First-principles data

r2SCAN on r2SCAN+rVV10 geometries predicts that an S atom (in F2S; bonded to 2 F, and to 2 Si of the surface) of reacted SF4 (split into F2S (on Si) and 2 × F (on Si)) on H–Si(100)(2×1) with one Si–H bond per dimer atom (areal coverage of 0.85 per square nanometer) (remark: other products may be lower) has a net Bader charge of the sulfur atom in the ground state of -0.08 e.
ωB97M-V//ωB97X-D3(BJ) gives the gas-phase dissociative ionization e⁻ + Rh(OMe)3 → Rh(OMe)2⁺ (rearranged) + OCH3 + 2 e⁻ (remark: not checked against measurements) a thermochemical reaction threshold ΔE(0 K) of 9.01 eV.
r²SCAN gives a Ga atom (neighbours O at 1.84, 1.88, 1.93, 2.01 and 2.11 Å; nearest metal Zn at 3.02 Å) in a-InGaZnO (In:Ga:Zn = 2:2:1) (quenched, defect-free, sample ID 5) (remark: not checked against measurements; a learned potential made the glass) a Ga 1s XPS binding energy shift (initial-state approximation) referenced to the mean of all Ga sites in the defect-free film of -0.36 eV.
transition-state theory on r2SCAN+rVV10 predicts that the reaction O-SiHMe2* + H → O-SiHMe(CH2)* + H2 (hydrogen abstraction by a radical; following O-H* + SiH2Me2 → O-SiHMe2* + H2; the grafted Si is bonded to one O of the surface) on α-cristobalite SiO2(101) surface with 4.9 single silanol groups/nm² (cell area 1.63 nm²) (remark: not checked against measurements) has a log10 of the gas-surface reaction rate per available site (s⁻¹) at a reactant partial pressure of 1 Torr and 100 °C of 3.6, a log10 of the gas-surface reaction rate per available site (s⁻¹) at a reactant partial pressure of 1 Torr and 200 °C of 4.0, a log10 of the gas-surface reaction rate per available site (s⁻¹) at a reactant partial pressure of 1 Torr and 300 °C of 4.3 and a log10 of the gas-surface reaction rate per available site (s⁻¹) at a reactant partial pressure of 1 Torr and 400 °C of 4.5.